Simulation summary

compound; space group; system; theory; remark; E_vac − E_CBM [eV]; experimental value
r-boron nitride; -; free-standing 2D crystal, 2L; HSE06@PBE; doubtful; 0.8; BN (cubic, F-43m): electron affinity -0.3 eV
W₂MoS₆; No. 8; free-standing 2D crystal, 1-layer slab; PBE+D3(BJ); -; 3.9; -
wurtzite ZnSe; P63mc; (10-10) surface, 13.8 Å film; DFT-PBE; -; 3.9; ZnSe (F-43m): electron affinity 4.09 eV (300 K)
InGa₃Sb₄; No. 160; (11-20) surface, slab thickness = 11.2 Å; PBE0; -; 3.6; -
ScBiSb₂Te₆; -; free-standing 2D crystal; DFT-HSE06; doubtful; 3.9; -
WMoSe₄; No. 6; free-standing 2D crystal, 4L; DFT (LDA); doubtful; 4.3; -
stishovite (silicon(IV) oxide); No. 136; (001) surface, slab thickness = 5.4 Å; DFT-PBEsol; -; 3.7; SiO2 (phase not stated): electron affinity 0.9 eV
Al₃As₂Sb; No. 44; (100) surface, slab thickness = 6.2 Å; DFT-PBEsol; -; 5.1; -
Bi₂Te₂Se; No. 166; free-standing 2D crystal, 3L; revPBE+D3; -; 4.6; -
Ge3N4; -; (0001) film, about 8 Å thick; HSE06@PBE; -; 4.9; -
indium(II) sulfide; -; neutral S vacancy (V_S) in a sheet, 36 atoms/cell; DFT-PBEsol; doubtful; 4.9; -
zinc-blende SiGe; -; (110) surface, H-terminated 9.8 Å slab; DFT (LDA); -; 3.6; -
galena (PbS); Fm-3m; (001) surface, 15.0 Å film; DFT-HSE06; -; 3.4; PbS (Fm-3m): electron affinity 4.6 eV (300 K)
BiSbSeTe₂; No. 12; free-standing 2D crystal, 1-layer slab; PBE+D3(BJ); -; 4.3; -
In₅P₃Sb₂; No. 160; (11-20) surface, slab thickness = 6.5 Å; r2SCAN+D4; -; 4.4; -
Al₄GeO₈; No. 12; (001) surface, slab thickness = 22.7 Å; DFT-PBEsol; -; 4.6; -
Hf₃S₃Te₂Se; No. 157; free-standing 2D crystal, 2L; PBE+D3(BJ); doubtful; 4.8; -
tungsten(IV) telluride; -; neutral antisite W on the Te sublattice (W_Te) in a sheet, 36 atoms/cell; DFT-HSE06; -; 3.9; -
aluminum(III) oxide; -; (0001) slab, ≈9-Å-thick layer; r2SCAN+D3(BJ); -; 1.3; -
Ge2Sb2Te5; Cm; (010) surface, 12.2 Å film; DFT-PBE; -; 4.0; -
TaNbAsP; No. 7; (010) surface, slab thickness = 14.3 Å; RPBE; -; 4.0; -
Pb₃S₂Se; No. 71; (001) surface, slab thickness = 12.7 Å; DFT (LDA); -; 3.7; -
Si3H; -; sheet, with Br for the outermost H; DFT-PBE; -; 4.4; -
Zn3SSe2; Cmc21; (100) surface, 11.7 Å film; revPBE; -; 3.2; -